[rVV10] As4TeSe3Cl4 in P1: hole effective mass (harmonic mean over directions) = 0.650 m_0, modulus of rigidity (Hill average) = 10.87 GPa, VRH-averaged elastic modulus E = 28.82 GPa, highest Γ-point phonon frequency of the simulation cell = 246.8 cm⁻¹, Poisson's ratio νH in the Hill approximation = 0.325
[SCAN] MgAgAlTe3 in Cm: hole effective mass (harmonic mean over directions) = 0.647 m_0